A substitutional Ge impurity at the Te site (Ge_Te) in Cu2HgSnTe4 (space group No. 121) (1/16 substitution) was studied in DFT (PBEsol), where its computed energy separation between the highest filled and lowest empty states equals 0.000 eV.

A substitutional Br impurity at the S site (Br_S) (site 5 of 5) in Zr4S5SeTe2 (space group No. 6) (1/15 substitution) was studied in r2SCAN+D3(BJ), where its lattice parameter a equals 9.042 Å, its lattice parameter b equals 3.769 Å, its lattice parameter c equals 9.147 Å, its average nearest-neighbor distance at the 3-coordinate dopant site equals 2.865 Å and its relative variation of the volume per atom equals 0.779 %.

Y4Sc3 (space group I4/mmm) was studied in PET-OMAD-S (machine-learned potential), where its lowest Γ-point phonon frequency excluding acoustic modes (imaginary reported as negative) equals 50.57 1/cm.

Within PBEsol+DMFT, In substituting for Sn (site 2 of 3) in ZrMn6Sn6 (space group P6/mmm) (1 in 18) is found to have a largest screened d-shell local moment in the paramagnetic phase of 2.394 μB and a maximum equal-time d-shell moment of 2.900 μB.